DFT results

1. a shorted capacitor of wurtzite AlN (0001) between O-ended RuO2(101) electrodes, 8 cation planes thick, rutile RuO2 strained to fit the film, single domain, polarized from bottom to top, with one N moved from the film's outermost layer into the electrode at the bottom interface, one per 50 Å², neutral cell: PBEsol with a finer k-mesh on r2SCAN+rVV10 geometries (remark: not checked against measurements; an electrode reconstructed; the vacancy moved or changed its form; the defect may be spread over several sites) energy to remove that N from the film and insert it into the electrode -1.29 eV